Simulation summary

AgBaLiAs2 (space group I-4m2)
functional: r2SCAN
interband ε_2 at 3 eV: 11
interband ε_2 at 5 eV: 6.8

Sn3Se2S2 (space group C2/m)
functional: r2SCAN+rVV10
atomic volume: 26 A^3/atom

WAg2S4 (space group I-42m)
functional: r2SCAN+rVV10
m_n* parallel to the (001) plane: 2.6 m_e
effective mass of electrons along the crystallographic c axis: 1.3 m_e

Zn17Ho2 (space group P63/mmc)
functional: r2SCAN
partial DOS of Ho 5d states at E_F per eV and Ho atom: 0.75
partial DOS of Zn 3d states at E_F per eV and Zn atom: 0.006

1T-ZrS2 (space group P-3m1)
functional: HSE06
calculated minimum direct band gap: 2.39 eV
calculated electronic band gap E_g with SOC included: 1.67 eV
lab value: band gap = 1.68 eV (C6, indirect)

PuLa3Cs4O8 (space group R-3m)
functional: r2SCAN
electron effective mass for density of states calculations: 0.63 m_e
conduction-band effective DOS at 300 K: 1.3e+19 cm^-3
separation between the lowest conduction band and the next one of the same spin: 0.00 eV
energy distance to the bottom of the conduction band of opposite spin: 0.03 eV
valence-band density-of-states effective mass: 8.3 m_e
effective valence band density of states (300 K): 6e+20 cm^-3

WMo2S6 (space group P3m1)
functional: r2SCAN+rVV10
main component V_zz of the EFG tensor at W: -17.6 ×10²¹ V/m²
(V_xx − V_yy)/V_zz at the W site: 0.00

Bi4Pt4Hf3 (space group I-42m)
functional: r2SCAN shifted to the HSE06 gap
ordinary refractive index at 589 nm: 4.75
refractive index along the c axis at 589 nm: 5.13

Al3CuNi2Sc3 (space group P-62m)
functional: r2SCAN
average net Bader charge per Sc atom: 1.52 e
average net Bader charge per Ni atom: -1.90 e
average net Bader charge per Cu atom: -2.59 e
average net Bader charge per Al atom: 0.61 e

PtLa6Se3S2 (space group C2/m)
functional: r2SCAN+rVV10
Se 4p electron count per atom (filled states): 4.5
normalized first moment of the occupied Se 4p projected density of states about E_F: -4.22 eV
S 3p electron count per atom (filled states): 4.5
normalized first moment of the occupied S 3p projected density of states about E_F: -4.62 eV

GaNiMgSr (space group R3m)
functional: r2SCAN
partial DOS of Sr 4d states at E_F per eV and Sr atom: 0.51
partial DOS of Ni 3d states at E_F per eV and Ni atom: 0.54
partial DOS of Ga 4s states at E_F per eV and Ga atom: 0.052
partial DOS of Ga 4p states at E_F per eV and Ga atom: 0.57

ErP3O9 (space group Cc)
functional: r2SCAN
E(VB) − E(VB−1): 0.00 eV